Calculations on Pd8In2S (Immm) with DFT-r2SCAN yield a mean Bader effective charge Q_B of Pd of -0.16 e, a mean Bader effective charge Q_B of In of 0.83 e and a mean Bader effective charge Q_B of S of -0.36 e.
Calculations on 57Fe Mössbauer spectroscopy of FeSi3 (P2_1/m) with DFT-r2SCAN yield a δ(Fe) relative to α-Fe of 0.05 mm/s, a quadrupole splitting (QS) at the Fe site of 0.72 mm/s, an electric field gradient (EFG) V_zz at iron nuclei of 3.78 ×10²¹ V/m² and an electric field gradient asymmetry η at the iron nucleus of 0.94.
With r²SCAN+rVV10, we obtain for Pb3Se2Br2 (C2/m) a mean Bader effective charge Q_B of Pb of 1.03 e, a mean Bader effective charge Q_B of Se of -0.92 e and a mean Bader effective charge Q_B of Br of -0.63 e.
Calculations on ZrVF6 (Fm-3m) with DFT-HSE06 yield a calculated smallest direct band-gap energy E_g,dir of 3.43 eV.
Calculations on Cu2Au4Ge (Cmmm) with DFT-r2SCAN yield a reflectance at 450 nm of 56 %, a reflectance at 550 nm of 65 %, a reflectance at 633 nm of 71 % and a reflectance at 650 nm of 71 %.
Calculations on Rb5AgO2S (P4/mmm) with r²SCAN+rVV10 yield an energy separation ΔE to the next valence band of 0.00 eV.
Calculations on Ca8Sb5As (I-4) with r²SCAN+rVV10 yield an elastic shear modulus of 20.9 GPa, an elastic modulus of 54.1 GPa, a Poisson ratio (ν) of 0.29, a density of 4.09 g/cm^3, an inverse volume compressibility of 43.6 GPa and an A_U of 0.63.
Calculations on ZrOS (zirconium oxysulfide) (P2_13) with DFT-r2SCAN yield a number of electrons in occupied 4d states per Zr atom of 2.1, a mean energy of the filled zirconium 4d states measured from the valence band edge of -3.62 eV, a number of electrons in occupied 2p states per O atom of 4.9, a mean energy of the filled oxygen 2p states measured from the valence band edge of -3.85 eV, a number of electrons in occupied 3p states per S atom of 4.7 and a mean energy of the filled sulfur 3p states measured from the valence band edge of -1.72 eV.